With HSE06 hybrid DFT, we obtain for a Ge interstitial defect (Geᵢ) in Si (charge +1, spin 1/2, about C3v symmetry, nucleus: Si with 4 Si at 2.35 to 2.36 Å, 5.76 Å from the atom with the most spin, mean of 3 alike) (remark: this charge is never the stable one; probably depends on the cell's size; the isotropic part lacks core polarization) a ²⁹Si principal hyperfine coupling constant (smallest in magnitude) of -25.5 MHz, a middle principal silicon-29 HFC value by magnitude of -25.6 MHz and a ²⁹Si HF tensor principal value A_ii (largest in magnitude) of -25.9 MHz.